When the gas-phase dissociative ionization e⁻ + CF2ClCF2Cl → CF2ClCF2 + Cl⁺ + 2 e⁻ (parent molecule: 1,2-dichlorotetrafluoroethane) is calculated with CCSD(T)//ωB97X-D3(BJ), the thermochemical threshold energy at 0 K is 16.48 eV.

When the reaction O-H* + MgCp2 → O-Mg(C5H5)* + CpH (first ligand exchange) on Si(100)-2×1 surface with one OH and one H per dimer and all OH groups aligned on one side of the row (1.18 nm² cell) is calculated with transition-state theory on rev-vdW-DF2//r²SCAN+rVV10 (remark: r2SCAN+rVV10 missed its lab check on barriers; a higher saddle may lie on the way), the log10 of the rate constant of crossing the barrier in s⁻¹ (from the adsorbed state, 100 °C) is 11.2, the log10 of the rate constant of crossing the barrier in s⁻¹ (from the adsorbed state, 200 °C) is 11.6, the log10 of the rate constant of crossing the barrier in s⁻¹ (from the adsorbed state, 300 °C) is 11.8 and the log10 of the rate constant of crossing the barrier in s⁻¹ (from the adsorbed state, 400 °C) is 12.0.

When an N atom (bonded to 2 C and Si) of intact adsorbed SiH3(NiPr2) on a-HfO2 with OH coverage of 6.7 nm⁻² (coverage 0.84 per nm²) is calculated with HSE06 ΔSCF on r²SCAN+rVV10 geometries (remark: not checked against measurements; one small patch, and a learned potential made the glass), the core-level N 1s binding-energy shift (relative to N bonded to 2 C and Si in gaseous SiH3(NiPr2)) is -0.63 eV.

When Ga-doped polar orthorhombic Hf0.5Zr0.5O2 (Pca2₁) with Ga on 6.25% of cation sites and charge-compensating vacancies on 1.56% of O sites (clamped to the polar phase's (001) plane at +3% biaxial strain, in its own lowest orientation, one quasi-random Hf15Zr15Ga2O63 cell) is calculated with r²SCAN (remark: not checked against measurements), the energy relative to the monoclinic film is 81.8 meV per formula unit.

We ran r²SCAN on Ge (Fd-3m) with Pb on 3.12% of the Ge sites (1.4×10²¹ cm⁻³) (periodic array of neutral dopants, at the undoped r2SCAN lattice, no spin-orbit coupling, conduction band edge taken at L) (remark: not checked against measurements) and found that its energy of the conduction valley at Γ relative to the band edge (undoped host) is -0.062 eV, its change on doping in the energy of the conduction valley at Γ relative to the band edge is 0.011 eV, its energy of the conduction valley at 0.81 of the way from Γ to X relative to the band edge (undoped host) is 0.346 eV and its change on doping in the energy of the conduction valley at 0.81 of the way from Γ to X relative to the band edge is -0.005 eV.

We ran HSE on a substitutional B impurity at the O site (B(O)) in bixbyite indium sesquioxide in Ia-3 and found that its distance from the B atom to its nearest neighbour, O (charge +5) is 1.46 Å, its displacement of the B atom from the lattice site (charge +5) is 2.56 Å, its distance from the B atom to its nearest neighbour, O (charge +4) is 1.46 Å, its displacement of the B atom from the lattice site (charge +4) is 2.60 Å, its distance from the B atom to its nearest neighbour, O (charge +3) is 1.47 Å and its displacement of the B atom from the lattice site (charge +3) is 2.65 Å.

When a (100)-oriented surface of orthorhombic titanium monosilicide in Pnma (outer planes as cut: Ti/Si/Si/Ti at depths of 0.0/0.9/1.4/2.3 Å, axes: 6.5 × 3.6 × 5.0 Å) is calculated with rev-vdW-DF2 (remark: not checked against measurements), the surface energy is 2.6 J/m².

When the surface reaction AlH(CH3)2(ads) + TaI5(ads) → AlH(CH3)2I(ads) + TaI4(ads) on Al-terminated Al3Ta(110) is calculated with RPBE//rev-vdW-DF2 (remark: this method puts whole depositions too far uphill), the reaction energy (each species adsorbed separately) is -1.12 eV.

When the reaction TaF5(g) + 4/3 (CH3)2NNH2(g) → TaN(s) + 5/3 HCN(g) + CH4(g) + 5 HF(g) is calculated with RPBE//rev-vdW-DF2 (remark: this method missed its lab check, putting depositions too far uphill), the electronic reaction energy is 4.21 eV, the reaction free energy with each gas at 1 bar (200 °C) is 0.32 eV, the reaction free energy with each gas at 1 bar (300 °C) is -0.40 eV and the reaction free energy with each gas at 1 bar (400 °C) is -1.13 eV.

When the reaction H2* + F* → HF* + H* on Ir(111) precovered with 7.8 F per nm² (1.03 nm² cell) is calculated with rev-vdW-DF2 (remark: this method missed its lab check on clean surfaces' barriers; an adsorbed state may be short-lived), the activation barrier from the separately adsorbed reactants is 0.12 eV.

We ran PBE0-D3(BJ)//ωB97X-D3(BJ) on the reactant complex of the gas-phase oxidative addition Mo(CH2CHCH2)Cp(CO) + HCl → MoH(CH2CHCH2)CpCl(CO) (singlet) (remark: not checked against measurements) and found that its enthalpy at 298 K relative to the separated reactants is -54.9 kJ/mol.

When the gas-phase reaction RhHI2 → RhI + HI is calculated with transition-state theory on ωB97M-V//PBE0-D3(BJ) (remark: not checked against measurements; the saddle lies below the separated products; unsure, as CCSD(T) disagrees; a ground state's spin is unsure; spin-orbit coupling is treated only roughly; spin-contaminated; the program warned about an electronic state; the products need a change of spin), the log10 of the high-pressure rate constant in s⁻¹ (200 °C) is 2.0, the log10 of the high-pressure rate constant in s⁻¹ (300 °C) is 4.5 and the log10 of the high-pressure rate constant in s⁻¹ (400 °C) is 6.0.

When the As–vacancy complex (As(Si)–Vac(Si)) in 4H-carborundum in P63mc (4H polytype, charge -1, spin 1, on the quasi-cubic site of Si and the quasi-cubic site of Si, about C1 symmetry, nucleus: As with 4 C at 1.82 to 1.95 Å, part of the defect, 4.88 Å from the atom with the most spin) is calculated with r²SCAN on HSE06 geometries, the quadrupole coupling eQVzz/h of ⁷⁵As is -78.6 MHz and the net spin on the atom (in its Voronoi cell) is 0.002 electrons.

When a substitutional Mg impurity at the Si site (Mg(Si)) in quartz (silicon dioxide) in P3221 (net spin 1 μB at charge +1 and 0 μB at charge 0) is calculated with DD-r²SCAN (remark: it has rearranged away from the named sites; the same atoms are lower as another defect), the transition level above valence band (+1/0) is 2.99 eV and the transition level below conduction band (+1/0) is 7.59 eV.

We ran transition-state theory on optB88-vdW//r²SCAN+rVV10 on the reaction Hf(NMe2)4 → C8H23HfN4* + H* (by C-H scission; Hf(NMe2)4 = tetrakis(dimethylamido)hafnium) at a full inhibitor layer of benzaldehyde (bound by benzaldehyde → C7H5O* + ½ H2; 2.5 per nm²), less one molecule per cell, on bare (0001) face of ruthenium (1.57 nm² cell, gas at 10 Pa) (remark: not checked against measurements; with estimated vibrations) and found that its Arrhenius activation energy of the reaction from the adsorbed state (250 °C) is 0.86 eV, its log10 of the rate constant of the reaction from the adsorbed state in s⁻¹ (250 °C) is 4.8, its log10 of the reverse rate constant in s⁻¹ (250 °C) is 8.0 and its log10 of the reaction probability per collision (250 °C) is -8.2.

We ran RPBE//rev-vdW-DF2 on SiH2CH3* → CH3* + SiH2* over the Si-terminated (011) facet of RhSi (MnP-type structure, b < a < c) (remark: not checked against measurements) and found that its reaction energy (each species adsorbed separately) is -0.10 eV.

We ran RPBE ΔSCF on r²SCAN+rVV10 geometries on an N atom (bonded to 2 C and Zr, and to 2 Mo of the surface) of intact adsorbed Zr(NMe2)4 on Mo(110) slab with a p(2×1) array of O adatoms in threefold-coordinated hollows (½ monolayer) (coverage 0.89 per nm²) (remark: not checked against measurements; partly dissociated, with a bond stretched by over 18%) and found that its core-level N 1s binding-energy shift (relative to N bonded to 2 C and Zr in gaseous Zr(NMe2)4, after adding the adsorbate-free surface's work function) is 0.61 eV.

We ran PBE0-D3(BJ)/SMD//B3LYP-D4 on Si(SiH3)F2-SiH3 + OH⁻ + N(CH3)4⁺ (aqueous Si–Si cleavage, Si cluster model) (3 further explicit waters, etchant at 1 mol/L, its parts already together, associative path) (remark: this method missed its lab check; in ωB97M-V/SMD it lies below a neighboring minimum, so is no barrier from that side) and found that its Gibbs energy of the first transition state relative to the separated reactants (Si-O forms and 2 H transfers, 25 °C) is 21.3 kJ/mol.

When the aqueous oxidation of the Si-H bond of Si(SiH3)F2-H (a cluster model of silicon) by peracetic acid (3 further explicit waters, etchant at 1 mol/L, multistep oxidation) is calculated with r²SCAN-D4/SMD//B3LYP-D4 (remark: this method missed its lab check), the Gibbs energy of the reactant complex relative to the separated reactants (25 °C) is 22.6 kJ/mol, the Gibbs energy of the first transition state relative to the separated reactants (Si-O forms and H transfer, 25 °C) is 20.5 kJ/mol, the Gibbs energy of the intermediate relative to the separated reactants (adduct, 25 °C) is 19.2 kJ/mol, the Gibbs energy of the second transition state relative to the separated reactants (H-O forms, Si-H breaks, O-O breaks and H transfer, 25 °C) is 21.2 kJ/mol and the Gibbs energy of the product complex relative to the separated reactants (25 °C) is -439.1 kJ/mol.

When a C atom (in CH3Al; bonded to 3 H and Al) of reacted AlHMe2 (split into CH3Al (on Co and Si), H (on Co and Si) and CH3 (on Si)) on uncovered (111) face of CoSi2 with a terminal silicon–cobalt–silicon trilayer (coverage 0.91 per nm²) is calculated with RPBE ΔSCF on r²SCAN+rVV10 geometries (remark: its lab check passed, but had no case like this; other products may be lower), the core-level C 1s binding energy (from the Fermi level, calibrated to one measured line) is 283.18 eV.

When Cu(acac)2 adsorbed on Al-terminated θ-CuAl2(001) precovered with 2.7 C2H5 per nm² (1.83 nm² cell, acac: acetylacetonate) is calculated with rev-vdW-DF2 (remark: the surface itself rearranges; a bond is so stretched that an adsorbate may be little more than its pieces; it may split as it lands), the Cu-O bond length within the adsorbate is 1.97 Å.

We ran HSE06+D3(BJ) on an O vacancy near the interface between amorphous HfO2 and monolayer WSe2, HfO2 on top (6.3 Å into the amorphous HfO2 from interface 2, at a site bonded to 3 Hf) (remark: one site in one model) and found that its net spin moment (charge state +1) is 1 μB, its shortest distance across the vacancy, Hf-Hf (charge state +1) is 3.32 Å and its largest Hirshfeld spin of one atom, on Hf (charge state +1) is 0.31 μB.

When wurtzite AlN with La on 8.33% of the cation sites (stress-free, one quasi-random Al44La4N48 cell) is calculated with r²SCAN+rVV10 (remark: the same calculation in HSE06 missed its lab check), the calculated band gap (counting any defect levels) is 3.4 eV.

We ran PBEsol + a Boltzmann size-effect model on MnP-type nickel monosilicide in Pnma (averaged over orientations, single crystal with fully diffuse surfaces) (remark: not checked against measurements; its bulk resistivity comes from a calculation that missed its lab check) and found that its thin-film resistivity at 295 K (5 nm thick) is 20.6 μΩ cm, its thin-film resistivity at 295 K (10 nm thick) is 14.9 μΩ cm, its thin-film resistivity at 295 K (20 nm thick) is 11.7 μΩ cm and its thin-film resistivity at 295 K (50 nm thick) is 9.79 μΩ cm.